H_i in the interfacial region of Si₃N₄ on Si(111), depth 4.1 Å in Si (interface 2), bonded to 2 Si in charge state +1 and to 1 Si in charge state -1 by TASK (remark: one site in one model; the same calculation in HSE06 missed its lab check) => thermodynamic transition level ε(+1/0) relative to the Si valence band maximum 0.63 eV